{"formula": "orthorhombic Cs6Li5AlAs2Te2S2 (010)", "sg": "Pccm", "xc": "r²SCAN+rVV10", "semi-local DFT ionization potential (IP) [eV]": 1.65, "semilocal electron affinity χ = E_vac − E_C [eV]": -0.23}
{"formula": "rhombohedral W2Sb2O11 (0001)", "sg": "R32", "xc": "r²SCAN+rVV10", "semi-local DFT ionization potential (IP) [eV]": 9.32, "semilocal electron affinity χ = E_vac − E_C [eV]": 5.67}
{"formula": "W2O3(BO3)2", "sg": "R32", "case": "(0001) surface", "xc": "r²SCAN+rVV10", "semi-local DFT ionization potential (IP) [eV]": 8.01, "semilocal electron affinity χ = E_vac − E_C [eV]": 5.64}
{"formula": "rhombohedral yttrium scandium oxide (Y3ScO6)", "sg": "R-3", "case": "(21-34) face", "xc": "r²SCAN", "remark": "about 0.3 eV less on a face of like energy", "semi-local DFT ionization potential (IP) [eV]": 5.54, "semilocal electron affinity χ = E_vac − E_C [eV]": 0.34}
{"formula": "orthorhombic lithium bismuth magnesium oxide (Li3BiMg2O6)", "sg": "Fddd", "case": "(010) face", "xc": "r²SCAN+rVV10", "semi-local DFT ionization potential (IP) [eV]": 6.19, "semilocal electron affinity χ = E_vac − E_C [eV]": 3.35}
{"formula": "monoclinic hafnium rhenium nitride (HfRe2N6)", "sg": "C2/m", "case": "(001) face", "xc": "r²SCAN+rVV10", "semi-local DFT ionization potential (IP) [eV]": 6.43, "semilocal electron affinity χ = E_vac − E_C [eV]": 5.68}
{"formula": "β-K2SO4-type Ba2SiO4 (001)", "xc": "r²SCAN", "semi-local DFT ionization potential (IP) [eV]": 4.34, "semilocal electron affinity χ = E_vac − E_C [eV]": -1.06}
{"formula": "orthorhombic TiTa2Co3Si2P (130)", "sg": "Imm2", "xc": "r²SCAN+rVV10", "remark": "about 0.7 eV less on a face of like energy", "semi-local DFT ionization potential (IP) [eV]": 4.95, "semilocal electron affinity χ = E_vac − E_C [eV]": 3.50}
{"formula": "GaGeAsO6", "sg": "P42nm", "case": "(100) surface", "xc": "r²SCAN", "semi-local DFT ionization potential (IP) [eV]": 8.56, "semilocal electron affinity χ = E_vac − E_C [eV]": 6.60}
{"formula": "trigonal Na2BaBi3TcO13 (0001)", "sg": "P-3", "xc": "r²SCAN+rVV10", "semi-local DFT ionization potential (IP) [eV]": 9.31, "semilocal electron affinity χ = E_vac − E_C [eV]": 7.54}
{"formula": "monoclinic In2(O2)F4 (100)", "sg": "C2/m", "xc": "r²SCAN+rVV10", "semi-local DFT ionization potential (IP) [eV]": 7.61, "semilocal electron affinity χ = E_vac − E_C [eV]": 5.28}
{"formula": "AlV(P2O7)2", "sg": "P-1", "case": "(-111) surface", "xc": "r²SCAN+rVV10", "remark": "about 0.3 eV less on a face of like energy", "semi-local DFT ionization potential (IP) [eV]": 10.13, "semilocal electron affinity χ = E_vac − E_C [eV]": 8.68}
{"formula": "monoclinic vanadium oxide (V2O5)", "sg": "C2/m", "case": "(001) face", "xc": "r²SCAN+rVV10", "semi-local DFT ionization potential (IP) [eV]": 9.58, "semilocal electron affinity χ = E_vac − E_C [eV]": 7.17, "experimental value": "V2O5 (Pmmn): electron affinity 6.46 eV"}
{"formula": "monoclinic rubidium tin telluride (Rb4Sn2Te7)", "sg": "C2/c", "case": "(111) face", "xc": "r²SCAN+rVV10", "remark": "about 0.4 eV more on a face of like energy", "semi-local DFT ionization potential (IP) [eV]": 4.69, "semilocal electron affinity χ = E_vac − E_C [eV]": 3.26}
{"formula": "monoclinic Hg2(S2)(SO4)", "sg": "P21/m", "case": "(10-1) face", "xc": "r²SCAN+rVV10", "remark": "the crystal distorts in a learned potential", "semi-local DFT ionization potential (IP) [eV]": 7.12, "semilocal electron affinity χ = E_vac − E_C [eV]": 4.88}
{"formula": "cubic yttrium carbide (Y4C3)", "sg": "I-43d", "case": "(100) face, atoms: as cut", "xc": "r²SCAN+rVV10", "semi-local DFT ionization potential (IP) [eV]": 3.78, "semilocal electron affinity χ = E_vac − E_C [eV]": 3.06}
{"formula": "orthorhombic lanthanum hafnium tantalum oxide (LaHfTaO6)", "sg": "Pna21", "case": "(100) face, against: SiC", "xc": "r²SCAN", "semi-local DFT ionization potential (IP) [eV]": 6.74, "semilocal electron affinity χ = E_vac − E_C [eV]": 2.12}
{"formula": "orthorhombic NaPtAsS2 (010)", "sg": "Pca21", "case": "against: InP", "xc": "r²SCAN+rVV10", "semi-local DFT ionization potential (IP) [eV]": 6.19, "semilocal electron affinity χ = E_vac − E_C [eV]": 4.49}
{"formula": "orthorhombic potassium copper phosphide (K2CuP)", "sg": "Cmcm", "case": "(010) face", "xc": "r²SCAN+rVV10", "remark": "about 0.3 eV more on a face of like energy", "semi-local DFT ionization potential (IP) [eV]": 2.95, "semilocal electron affinity χ = E_vac − E_C [eV]": 1.66}
{"formula": "alpha-quartz-type AlPO4 (01-12)", "xc": "r²SCAN+rVV10", "semi-local DFT ionization potential (IP) [eV]": 8.25, "semilocal electron affinity χ = E_vac − E_C [eV]": 1.71}
{"formula": "GaAl3O6", "sg": "Pna21", "case": "(010) surface", "xc": "r²SCAN", "remark": "about 1.1 eV less on a face of like energy; a learned potential puts a cut that couldn't be used 0.34 J/m² lower", "semi-local DFT ionization potential (IP) [eV]": 8.28, "semilocal electron affinity χ = E_vac − E_C [eV]": 3.51}
{"formula": "orthorhombic Ra2Ba2O(O2)3 (010)", "sg": "Cmmm", "xc": "r²SCAN+rVV10", "remark": "from the mean of two faces 0.6 eV apart; about 0.5 eV less on a face of like energy; the crystal distorts in a learned potential", "semi-local DFT ionization potential (IP) [eV]": 3.47, "semilocal electron affinity χ = E_vac − E_C [eV]": 0.79}
{"formula": "orthorhombic ZnVO3F (100)", "sg": "Pca21", "xc": "r²SCAN+rVV10", "semi-local DFT ionization potential (IP) [eV]": 8.51, "semilocal electron affinity χ = E_vac − E_C [eV]": 6.01}
{"formula": "trigonal MnReSbO7 (0001)", "sg": "P-3", "xc": "r²SCAN+U+rVV10", "semi-local DFT ionization potential (IP) [eV]": 8.11, "semilocal electron affinity χ = E_vac − E_C [eV]": 5.91}
{"formula": "Cs6Sb2Se7", "sg": "P21", "case": "(100) surface", "xc": "r²SCAN+rVV10", "semi-local DFT ionization potential (IP) [eV]": 3.25, "semilocal electron affinity χ = E_vac − E_C [eV]": 1.58}
{"formula": "Mg3W2Mo2N8H2", "sg": "P-3m1", "case": "(0001) surface", "xc": "r²SCAN+rVV10", "semi-local DFT ionization potential (IP) [eV]": 1.47, "semilocal electron affinity χ = E_vac − E_C [eV]": 0.84}
{"formula": "monoclinic V2O5·3H2O (001)", "sg": "C2", "xc": "r²SCAN+rVV10", "semi-local DFT ionization potential (IP) [eV]": 9.58, "semilocal electron affinity χ = E_vac − E_C [eV]": 7.16}
{"formula": "monoclinic thallium bismuth titanium oxide (TlBiTiO4)", "sg": "P21/c", "case": "(100) face, against: CdTe", "xc": "r²SCAN", "semi-local DFT ionization potential (IP) [eV]": 4.96, "semilocal electron affinity χ = E_vac − E_C [eV]": 2.09}
{"formula": "CrSn2O4(PO4)2", "sg": "P-1", "case": "(112) surface", "xc": "r²SCAN+rVV10", "semi-local DFT ionization potential (IP) [eV]": 8.43, "semilocal electron affinity χ = E_vac − E_C [eV]": 6.00}
{"formula": "LiMgB3C3", "sg": "P6322", "case": "(0001) surface", "xc": "r²SCAN+rVV10", "semi-local DFT ionization potential (IP) [eV]": 3.24, "semilocal electron affinity χ = E_vac − E_C [eV]": 2.14}
{"formula": "trigonal lithium magnesium oxide (Li2MgO2)", "sg": "P-3m1", "case": "(11-20) face, atoms: as cut", "xc": "r²SCAN+rVV10", "semi-local DFT ionization potential (IP) [eV]": 5.62, "semilocal electron affinity χ = E_vac − E_C [eV]": -0.30}
{"formula": "double perovskite Ca3WO6 (001)", "xc": "r²SCAN+rVV10", "remark": "from the mean of two faces 1.0 eV apart; about 0.8 eV more on a face of like energy", "semi-local DFT ionization potential (IP) [eV]": 5.85, "semilocal electron affinity χ = E_vac − E_C [eV]": 2.22}